Relaxed structures from a DFT study of a free-standing (010) film of 5 cation layers cut from polar orthorhombic (Pca21) Hf0.5Zr0.5O2; polar axis c, Hf and Zr in alternate planes, bare

They can include metastable forms, forms that only their symmetry keeps from distorting, and reference structures, such as a clean host or a free molecule. Many lattices were held, and may come from another functional. Learned potentials proposed many of the starting structures, and made any amorphous part.

A film (5 Hf, 20 O and 5 Zr atoms), relaxed in r2SCAN+rVV10:
30
Lattice="5.0614 0 0 -0.0189 5.2481 0 0 0 26.1" pbc="T T F"
O 4.458 0.74 6.999
O 1.912 1.749 6.977
Zr 3.581 2.239 7.914
Hf 1.047 0.301 8.036
O 4.889 3.8 8.781
O 2.34 4.023 8.825
O 2.413 1.299 9.398
O 4.949 1.317 9.408
Hf 1.119 2.847 10.219
Zr 3.636 5.019 10.262
O 0.504 4.559 11.161
O 2.94 3.272 11.252
O 2.996 0.593 11.967
O 0.459 1.916 12.004
Zr 3.751 2.488 12.922
Hf 1.157 0.202 12.96
O 4.682 4.171 13.626
O 2.442 1.465 14.145
O 2.186 4.034 14.357
O 5.047 1.315 14.532
Zr 3.677 5.111 15.308
Hf 1.362 2.515 15.623
O 4.885 3.767 16.206
O 2.751 1.284 16.571
O 2.479 3.947 17.109
O 0.335 1.492 17.304
Zr 4.014 2.815 18.036
Hf 1.627 0.256 18.159
O 0.153 4.191 18.867
O 2.824 1.509 19.123

A film (5 Hf, 20 O and 5 Zr atoms), relaxed in r2SCAN+rVV10:
30
Lattice="5.0614 0 0 -0.0189 5.2481 0 0 0 26" pbc="T T F"
O 4.734 1.016 7.034
O 2.194 2.024 7.021
Zr 3.858 2.509 7.968
Hf 1.326 0.57 8.062
O 0.104 4.078 8.836
O 2.615 4.288 8.831
O 2.688 1.542 9.444
O 0.171 1.578 9.445
Zr 3.939 0.012 10.278
Hf 1.405 3.102 10.269
O 3.297 3.504 11.194
O 0.778 4.819 11.232
O 0.811 2.201 12.033
O 3.32 0.866 12.054
Hf 1.425 0.446 12.994
Zr 3.947 2.664 12.957
O 2.66 4.128 13.859
O 0.13 4.223 13.863
O 0.131 1.488 14.382
O 2.667 1.653 14.377
Hf 1.352 3.084 15.219
Zr 3.886 0.004 15.299
O 1.924 4.956 16.096
O 4.636 3.579 16.245
O 4.534 0.738 17.202
O 1.892 2.773 17.242
Hf 0.804 4.528 17.892
Zr 3.361 1.947 18.257
O 2.095 0.458 18.896
O 4.619 3.324 18.979

A film (5 Hf, 20 O and 5 Zr atoms), relaxed in r2SCAN+rVV10:
30
Lattice="5.0614 0 0 -0.0189 5.2481 0 0 0 26.1" pbc="T T F"
O 4.742 0.718 6.989
O 2.194 1.73 6.99
Zr 3.866 2.212 7.922
Hf 1.329 0.272 8.03
O 0.103 3.781 8.794
O 2.622 4.001 8.821
O 0.171 1.285 9.392
O 2.698 1.265 9.415
Hf 1.399 2.82 10.215
Zr 3.925 4.997 10.274
O 3.221 3.243 11.236
O 0.768 4.512 11.196
O 0.744 1.831 11.935
O 3.326 0.529 12.039
Zr 4.075 2.481 12.897
Hf 1.46 0.191 12.978
O 0.266 3.86 13.72
O 2.634 1.671 14.114
O 2.637 4.256 14.391
O 0.135 1.297 14.488
Hf 1.361 2.927 15.344
Zr 3.713 0.305 15.591
O 0 4.157 16.266
O 2.217 1.395 16.544
O 2.392 3.94 17.12
O 4.672 1.249 17.334
Hf 0.926 5.122 18.014
Zr 3.348 2.455 18.218
O 4.789 3.807 18.921
O 2.142 1.146 19.111

A film (5 Hf, 20 O and 5 Zr atoms), relaxed in r2SCAN+rVV10:
30
Lattice="5.0614 0 0 -0.0189 5.2481 0 0 0 26.6" pbc="T T F"
O 4.723 2.008 7.019
O 2.125 4.503 7.203
Hf 0.873 0.728 7.921
Zr 3.411 3.234 8.055
O 4.705 4.64 8.707
O 2.347 1.641 8.989
O 4.937 1.813 9.632
O 2.52 4.043 9.903
Zr 3.822 0.316 10.502
Hf 1.302 2.72 10.815
O 0.005 4.245 11.39
O 2.363 1.167 11.719
O 4.908 1.451 12.234
O 2.186 3.623 12.559
Hf 0.885 5.143 13.141
Zr 3.448 2.306 13.458
O 4.764 3.805 14.094
O 2.324 0.795 14.349
O 4.891 1.007 14.899
O 2.52 3.283 15.179
Zr 3.787 4.668 15.899
Hf 1.263 1.941 15.995
O 0.15 3.49 16.759
O 2.735 0.895 16.91
O 0.384 1.113 17.778
O 2.918 3.804 17.843
Zr 4.336 2.629 18.647
Hf 1.851 0.021 18.676
O 0.508 3.913 19.502
O 3.044 1.301 19.581

A film (5 Hf, 20 O and 5 Zr atoms), relaxed in r2SCAN+rVV10:
30
Lattice="5.0614 0 0 -0.0189 5.2481 0 0 0 26.6" pbc="T T F"
O 1.654 4.167 6.991
O 4.454 1.577 7.323
Zr 2.871 2.854 7.873
Hf 0.54 0.171 8.146
O 4.097 4.168 8.638
O 2.091 1.294 9.047
O 1.718 3.828 9.568
O 4.859 0.913 10.061
Zr 3.194 4.984 10.48
Hf 0.972 2.355 10.838
O 4.401 3.533 11.234
O 2.511 1.25 11.789
O 2.061 3.942 12.167
O 0.201 1.634 12.709
Zr 3.611 2.818 13.106
Hf 1.404 0.202 13.487
O 4.797 4.277 13.866
O 2.911 1.328 14.438
O 2.457 3.886 14.818
O 0.591 0.946 15.325
Zr 4.029 4.98 15.762
Hf 1.79 2.365 16.113
O 0.153 3.538 16.536
O 3.234 1.19 17.025
O 2.89 3.889 17.562
O 0.877 1.521 17.926
Zr 4.465 2.775 18.488
Hf 2.122 0.213 18.668
O 0.575 4.193 19.281
O 3.332 1.47 19.609
